| Crystal | Symmetry | System | Functional | Remark | Work function [eV] |
|---|---|---|---|---|---|
| Au-Cu compound Au3Cu | P4/mmm, #123 | (110) surface plane, 4.1 Å film | rev-vdW-DF2 | - | 5.5 |
| NiCoGeSi | - | (001)-oriented slab, about 9 Å thick (on the ordered crystal's own axes), with Ru for the outermost Co | r²SCAN | - | 4.5 |
| hafnium phosphide HfP | Fm-3m, #225 | (001) surface plane, 15.7 Å film | GGA-PBE | - | 3.7 |
| InTaPI | P3m1, #156 | free-standing 2D crystal, 2 layers | LDA | doubtful | 3.4 |